First-principles data

We ran r2SCAN on monoclinic TaVWMo₃ intermetallic [#11] and found that its quadrupole coupling size (V) is 0.729 MHz, its highest NQR line (V) is 0.151 MHz, its field gradient Vzz (W) is 2.05 ×10²¹ V/m² and its field gradient's asymmetry (W) is 0.36.
We ran r2SCAN on orthorhombic SrAg₃In intermetallic [#74] and found that its quadrupole coupling size (In) is 152 MHz and its highest NQR line (In) is 24.9 MHz.
When orthorhombic rubidium indium chromium fluoride RbIn₂CrF₆ [#58] is calculated with r2SCAN+U, the quadrupole coupling size (In) is 192 MHz, the highest NQR line (In) is 31.9 MHz, the field gradient Vzz (Cr) is 0.44 ×10²¹ V/m², the field gradient's asymmetry (Cr) is 0.50, the quadrupole coupling size (Cr) is 1.60 MHz and the highest NQR line (Cr) is 0.830 MHz.
We ran r2SCAN on orthorhombic Ti₃Pd₂Al intermetallic [#65] and found that its quadrupole coupling size (Al) is 5.93 MHz and its highest NQR line (Al) is 1.78 MHz.
We ran r2SCAN on tetragonal barium zinc fluoride BaZnF₄ [#88] and found that its quadrupole coupling size (Zn) is 6.96 MHz, its highest NQR line (Zn) is 2.09 MHz, its field gradient Vzz (F) is 7.37 ×10²¹ V/m² and its field gradient's asymmetry (F) is 0.13.
When monoclinic cesium magnesium indium arsenide CsMgInAs₂ [#12] is calculated with r2SCAN+rVV10, the quadrupole coupling size (Mg) is 4.47 MHz, the highest NQR line (Mg) is 1.30 MHz, the field gradient Vzz (In) is 9.77 ×10²¹ V/m², the field gradient's asymmetry (In) is 0.57, the quadrupole coupling size (In) is 182 MHz and the highest NQR line (In) is 29.6 MHz.
When hexagonal strontium cobalt boride SrCo₃B₂ [#191] is calculated with r2SCAN, the quadrupole coupling size (Co) is 28.2 MHz, the highest NQR line (Co) is 6.03 MHz, the field gradient Vzz (B) is 0.26 ×10²¹ V/m², the field gradient's asymmetry (B) is 0.00, the quadrupole coupling size (B) is 0.256 MHz and the highest NQR line (B) is 0.128 MHz.
When Li2BaPtCl8 [P-1] is calculated with r2SCAN+rVV10, the quadrupole coupling size (Ba) is 72.0 MHz and the highest NQR line (Ba) is 36.6 MHz.